First-principles data

| crystal | space group | method | DOS at the Fermi level (SOC included) [per eV per atom] |
|---|---|---|---|
| Ag3IrMg4 | P4/mmm, no. 123 | r2SCAN meta-GGA | 0.26 |
| Sn2GaTi5 | I4/mcm, no. 140 | r2SCAN meta-GGA | 0.91 |